Within LAK on r2SCAN geometries, an In atom (bonded to 5 O; 2.74 Å from the defect) at interstitial H (charge +1; as a hydroxyl; nearest metals In at 2.5 Å, In at 2.7 Å, In at 2.7 Å, In at 2.8 Å and In at 2.9 Å) in In-Ga-O in the amorphous phase (In:Ga at. ratio 2:1) (remark: such values missed their lab check, which had only other elements; a learned potential made the glass) is found to have a quadrupole coupling C_Q of ¹¹⁵In of -198 MHz.
An In atom (bonded to 5 O and 1 H; to 6 O without the defect; 1.99 Å from the defect) at an O vacancy holding two H (charge 0; as two H on metals; the missing O was bonded to 4 In; nearest metals In at 2.1 Å, In at 2.2 Å, In at 2.4 Å, In at 2.6 Å and In at 3.8 Å) in amorphous In-Ga-Zn oxide (In:Ga:Zn = 3:1:1) was studied in r²SCAN (remark: such values missed their lab check, which had only other elements; a learned potential made the glass; the structure isn't a minimum in HSE06), where its quadrupole coupling C_Q of ¹¹⁵In equals 139 MHz and its field-gradient asymmetry η equals 0.31.